r2SCAN meta-GGA predicts that cubic IK2NdO6 [Fm-3m, No. 225] has an electron DOS mass m_de of 0.98 m_0, an effective density of states for electrons at T = 300 K of 2.4e+19 cm^-3, an energy separation between the two lowest conduction bands of 2.88 eV, an effective mass of a hole (m*_h) of 2.9 m_0, a DOS effective mass m*_DOS (holes) of 11 m_0 and an effective valence band density of states (300 K) of 8.6e+20 cm^-3.
r²SCAN+rVV10 gives triclinic C10H9AgF3N3O3S [P-1, No. 2] an electron DOS mass m_de of 4.7 m_0, an effective density of states for electrons at T = 300 K of 2.5e+20 cm^-3, an energy separation between the two lowest conduction bands of 0.38 eV, a DOS effective mass m*_DOS (holes) of 20 m_0, an effective valence band density of states (300 K) of 2.3e+21 cm^-3 and an energy separation between the two highest valence bands of 0.00 eV.
r²SCAN+rVV10 gives NiPS4 [P-1] an electron DOS mass m_de of 4.4 m_0, an effective density of states for electrons at T = 300 K of 2.3e+20 cm^-3, an energy distance to the next-lowest conduction band with the same spin orientation of 0.01 eV, an effective mass of a hole (m*_h) of 3.6 m_0, a DOS effective mass m*_DOS (holes) of 4.7 m_0 and an effective valence band density of states (300 K) of 2.5e+20 cm^-3.
r²SCAN+rVV10 predicts that orthorhombic Cs2PdSTe [Imm2, No. 44] has an electron DOS mass m_de of 3.3 m_0, an effective density of states for electrons at T = 300 K of 1.5e+20 cm^-3, an energy separation between the two lowest conduction bands of 1.84 eV, an effective mass of a hole (m*_h) of 1.3 m_0, a DOS effective mass m*_DOS (holes) of 1.7 m_0 and an effective valence band density of states (300 K) of 5.6e+19 cm^-3.
r²SCAN+rVV10 gives monoclinic Sb2Se6Tl3Tm [C2/m, No. 12] an electron DOS mass m_de of 0.27 m_0, an effective density of states for electrons at T = 300 K of 3.5e+18 cm^-3, an energy separation between the two lowest conduction bands of 0.80 eV, an effective mass of a hole (m*_h) of 0.97 m_0, a DOS effective mass m*_DOS (holes) of 1.2 m_0 and an effective valence band density of states (300 K) of 3.2e+19 cm^-3.
r2SCAN meta-GGA predicts that monoclinic Gd4O4Se4Ti [C2/m, No. 12] has an electron DOS mass m_de of 1.7 m_0, an effective density of states for electrons at T = 300 K of 5.5e+19 cm^-3, an energy distance to the next-lowest conduction band with the same spin orientation of 0.80 eV, an effective mass of a hole (m*_h) of 1.1 m_0, a DOS effective mass m*_DOS (holes) of 3.8 m_0 and an effective valence band density of states (300 K) of 1.9e+20 cm^-3.
r²SCAN+rVV10 predicts that C3H10Br3HgN [P21/c] has an electron DOS mass m_de of 0.82 m_0, an effective density of states for electrons at T = 300 K of 1.9e+19 cm^-3, an energy separation between the two lowest conduction bands of 0.20 eV, an effective mass of a hole (m*_h) of 3.3 m_0, a DOS effective mass m*_DOS (holes) of 4.4 m_0 and an effective valence band density of states (300 K) of 2.3e+20 cm^-3.
r²SCAN+rVV10 gives rhombohedral BiPm3S8Tl4 [R-3m, No. 166] an electron DOS mass m_de of 0.76 m_0, an effective density of states for electrons at T = 300 K of 1.6e+19 cm^-3, an energy separation between the two lowest conduction bands of 0.00 eV, an effective mass of a hole (m*_h) of 0.38 m_0, a DOS effective mass m*_DOS (holes) of 0.39 m_0 and an effective valence band density of states (300 K) of 6.1e+18 cm^-3.